First-principles data

WF6 adsorbed on bare CoSi2(111), ending in a Si-Co-Si trilayer, coverage 0.91 per nm², intact by r2SCAN+rVV10 (remark: not checked against measurements; at best metastable, as a reacted form is lower in r2SCAN+rVV10) → ΔE_ads (negative means binding) -0.30 eV
Pt(MeCp)Me3 adsorbed on hydroxylated bixbyite Y2O3(111), with 3.1 bridging OH per nm², molecular adsorbate, areal density 0.52 nm⁻² by r2SCAN+rVV10 (remark: not checked against measurements) → ΔE_ads (negative means binding) -0.97 eV
atomic fluorine adsorbed on molybdenum (110) with boron preadsorbed at 23.2 atoms/nm², periodic surface cell of 1.12 square nanometres by rev-vdW-DF2 (remark: this method missed its lab check on clean surfaces) → binding energy to the surface (negative if bound) -5.07 eV, E_ads − E_ads(clean surface), positive if weaker 0.12 eV
SiH2(NHtBu)2 adsorbed on Si(100)-(2×1), with one Cl on each dimer atom, coverage 0.42 per nm², intact by RPBE-D3//r2SCAN+rVV10 (remark: not checked against measurements) → ΔE_ads (negative means binding) -0.45 eV
SiCl3 adsorbed on bare Cu(111), coverage 1.14 per nm², intact by r2SCAN+rVV10 (remark: this method missed its lab check) → ΔE_ads (negative means binding) -2.51 eV
SiPh(OMe)3 adsorbed on amorphous SiO2 with 2.1 OSiMe3 and 2.1 OH per nm², molecular adsorbate, areal density 0.69 nm⁻² by HSE06-D3//r2SCAN+rVV10 (remark: not checked against measurements; distant slab atoms move, so it may depend on the cell's size; one small patch, and a learned potential made the glass; the surface is metastable, as it has a lower form) → ΔE_ads (negative means binding) -0.97 eV
Si2H6 adsorbed on Si-terminated tetragonal MoSi2(112) precovered with 4.0 N(CH3)2 per nm², periodic surface cell of 1.24 square nanometres by r2SCAN+rVV10//rev-vdW-DF2 (remark: the same calculation in rev-vdW-DF2 missed its lab check on clean surfaces) → binding energy to the surface (negative if bound) -0.35 eV, E_ads − E_ads(clean surface), positive if weaker 0.02 eV
N adatom on a bare W(110) slab, coverage of 0.88 nm⁻² by rev-vdW-DF2 (remark: the same calculation in r2SCAN+rVV10 missed its lab check) → ΔE_ads (negative means binding) -7.06 eV, energy of adsorption from half an isolated N2 molecule -1.90 eV
NH2 adsorbed on β-Si3N4(0001) with 6.0 OH and 6.0 NH per nm², coverage 0.67 per nm², intact by rev-vdW-DF2//r2SCAN+rVV10 (remark: not checked against measurements; the surface is metastable, as it has a lower form) → ΔE_ads (negative means binding) -0.56 eV
ZrCl4 adsorbed on bare Co(0001), coverage 1.19 per nm², intact by rev-vdW-DF2 (remark: the same calculation in r2SCAN+rVV10 missed its lab check) → ΔE_ads (negative means binding) -2.18 eV
HCHO adsorbed on amorphous Al2O3 with 7.2 OH per nm², coverage 0.90 per nm², intact by HSE06-D3//r2SCAN+rVV10 (remark: not checked against measurements; one small patch, and a learned potential made the glass; the surface is metastable, as it has a lower form; at best metastable, as a reacted form is lower in r2SCAN+rVV10) → ΔE_ads (negative means binding) -0.84 eV
Ti(CH3)2Cp2 adsorbed on Al-terminated Al3Ti(110) by r2SCAN+rVV10//rev-vdW-DF2 (remark: the same calculation in rev-vdW-DF2 missed its lab check; some starts fell apart, so it may be short-lived) → binding energy to the surface (negative if bound) -0.68 eV, reaction energy of formation from solid titanium, gaseous CH4 and gaseous H2 12.06 eV
atomic H adsorbed on hydroxylated hexagonal La2O3(0001), with 10.0 OH per nm², coverage 0.83 per nm² by r2SCAN+rVV10 (remark: not checked against measurements; a self-trapped state could be lower; distant slab atoms move, so it may depend on the cell's size; one of several forms of this termination; the surface is metastable, as it has a lower form) → ΔE_ads (negative means binding) -1.09 eV, energy of adsorption from half an isolated H2 molecule 1.24 eV
AlCl3 adsorbed on aminated monoclinic HfO2(001), with 3.8 bridging NH2 and 3.8 bridging OH per nm², coverage 0.95 per nm², intact by ωB97M-V//r2SCAN+rVV10 (remark: not checked against measurements; counts from the monomer, though the vapour can be largely dimers; the surface is metastable, as it has a lower form) → ΔE_ads (negative means binding) -2.66 eV
Ti(N(CH3)2)4 adsorbed on Si/Ti-terminated C54-TiSi2(131) (axes a < b < c) by RPBE//rev-vdW-DF2 (remark: the same calculation in rev-vdW-DF2 missed its lab check; some starts fell apart, so it may be short-lived) → binding energy to the surface (negative if bound) 0.13 eV, ΔEf [Ti(s), CH4(g), NH3(g), H2(g) reference] 7.86 eV
Ta(NMe2)5 adsorbed on bare Rh(111), molecular adsorbate, areal density 1.01 nm⁻² by r2SCAN+rVV10 (remark: this method missed its lab check; at best metastable, as a reacted form is lower in r2SCAN+rVV10) → ΔE_ads (negative means binding) -2.49 eV